{"formula": "AuC4N3", "sg": "Ima2", "xc": "r²SCAN+D3(BJ)", "remark": "doubtful: it relaxed to a cell whose proportions differ from the given one's by over 8%", "hole mass (harmonic mean over directions) [m_e]": 1.631}